Calculated properties

Q: What does PET-OMat-S (machine-learned potential) give for HfNbC2 in R3m?
A: The incompressibility is 240 GPa.

Q: What does PBEsol give for ZrPt2Ag in I4/mmm?
A: The incompressibility is 206 GPa.

Task: estimate the PET-MAD-S 1.6 (machine-learned potential) result for BaAl2GaSi in I4mm.
Answer: incompressibility 55 GPa

Task: estimate the SevenNet-l3i5 (machine-learned potential) result for BaMgOS in P6_3mc.
Answer: incompressibility 49 GPa

Task: estimate the BEEF-vdW result for As3PSe6 in Pm.
Answer: incompressibility 13 GPa

Task: estimate the PBEsol result for Cs2SCl4IBr in I4mm.
Answer: incompressibility 11 GPa

Q: What does PET-OMat-S (machine-learned potential) give for ordered YP0.25Sb0.75 in Cmmm?
A: The incompressibility is 63 GPa.

Q: What does PBEsol give for HgZn3S2Se2 in Pm?
A: The incompressibility is 66 GPa.

Q: What does PBEsol give for orthorhombic TiNiSi in Pnma?
A: The incompressibility is 187 GPa.

Q: What does PBEsol give for GaSc4N5 in I-4?
A: The incompressibility is 153 GPa.

Q: What does PBEsol give for Hf2Zr2VMoNi2 in I4mm?
A: The incompressibility is 146 GPa.

Q: What does PBEsol give for ordered CdS0.6Te0.4 in I-4m2?
A: The incompressibility is 52 GPa.

Task: estimate the MACE-MPA-0 (machine-learned potential) result for Y3RuAl3Sn2 in P-62m.
Answer: incompressibility 76 GPa

Q: What does PET-MAD-S 1.6 (machine-learned potential) give for Ba2Mg2Se3S in Pmm2?
A: The incompressibility is 46 GPa.

Q: What does PET-OMat-S (machine-learned potential) give for Zn4TaNbN6 in Cm?
A: The incompressibility is 135 GPa.

Task: estimate the PBEsol result for Ga2Al2B2Sb5P in C2.
Answer: incompressibility 68 GPa

Task: estimate the PET-OMAD-S (machine-learned potential) result for Be2Zn2Se3Te in R3m.
Answer: incompressibility 63 GPa

Q: What does Stillinger-Weber (force field) give for ordered Cd0.8Hg0.2S in I-4m2?
A: The incompressibility is 62 GPa.

Task: estimate the PBEsol result for MgBeZnSe3 in P3m1.
Answer: incompressibility 61 GPa

Task: estimate the MACE-MPA-0 (machine-learned potential) result for MgCuZnCdSe4 in I-4.
Answer: incompressibility 45 GPa

Measurements on BaBr2 (Pnma) find a bulk modulus of 38.6 GPa.
Task: estimate the PBEsol result for fluorite-type BaBr2 in Fm-3m.
Answer: incompressibility 28 GPa

Q: What does PET-OMat-S (machine-learned potential) give for Li2CuAs in F-43m?
A: The incompressibility is 65 GPa.

Q: What does PBEsol give for Mg2La2Ag3AuGa2 in C2?
A: The incompressibility is 69 GPa.

Task: estimate the MACE-MPA-0 (machine-learned potential) result for TaAu5 in Cmmm (remark: doubtful: it relaxed to a cell whose proportions differ from the given one's by over 8%).
Answer: incompressibility 151 GPa

Q: What does PBEsol give for Ba2AlAu in P3m1?
A: The incompressibility is 16 GPa.

Task: estimate the PBEsol result for Li2RaGeSe4 in I-42m.
Answer: incompressibility 36 GPa

Task: estimate the N12 result for magnesium fluorosilicate in Fm-3m.
Answer: incompressibility 95 GPa

Task: estimate the PBEsol result for Y4CuIr3 in Im-3m.
Answer: incompressibility 127 GPa

Q: What does PET-OMat-S (machine-learned potential) give for CuAl2PSe2 in I-4m2?
A: The incompressibility is 70 GPa.

Task: estimate the HSE06 result for YTi2Fe3 in P4/mmm.
Answer: incompressibility 160 GPa

Task: estimate the SevenNet-0 (machine-learned potential) result for VRh2 in Cmcm.
Answer: incompressibility 245 GPa

Q: What does PBEsol give for Al6As5Sb in P-4m2?
A: The incompressibility is 69 GPa.